| Crystal | Symmetry | Functional | Heat of formation [eV per atom] | lab value |
|---|---|---|---|---|
| Zr3TaCo8 | R3m | r2SCAN meta-GGA | -0.16 | - |
| scrutinyite-type tin dioxide | - | r2SCAN+rVV10 | -1.94 | SnO2 (rutile, P42/mnm): formation enthalpy -138.8 kcal/mol |